Calculations on Co2O3 [R-3, rhombohedral] with HSE yield a theoretical minimum direct energy gap of 3.29 eV and a theoretical SOC-corrected band gap of 3.08 eV. In experiments on Co2O3 (phase not stated), the band gap is 1.8 eV (approximate value).

Calculations on Tb2Au5F21 [P-1] with HSE (remark: 4f levels left out) yield a theoretical minimum direct energy gap of 4.05 eV, a theoretical SOC-corrected band gap of 3.91 eV and a theoretical smallest direct gap including spin–orbit coupling (SOC) of 3.91 eV.

Calculations on Cs2RbScF6 [Fm-3m, cubic] with HSE yield a theoretical minimum direct energy gap of 8.82 eV and a theoretical SOC-corrected band gap of 8.81 eV.

Calculations on CsYVCl6 [P312, trigonal] with HSE yield a theoretical minimum direct energy gap of 4.32 eV.

Calculations on BaPdH2Cl8 [P-1, triclinic] with r2SCAN+rVV10 yield a theoretical minimum direct energy gap of 1.54 eV.

With r²SCAN, we obtain for Ca2LuBiO6 [P21/c, monoclinic] a theoretical minimum direct energy gap of 2.66 eV and a theoretical SOC-corrected band gap of 2.42 eV.

Calculations on Cs3Ba(PO4)2 [C2/m] with HSE yield a theoretical minimum direct energy gap of 0.46 eV.

With HSE, we obtain for CsSrNpCl6 [P-31c, trigonal] a theoretical minimum direct energy gap of 3.84 eV.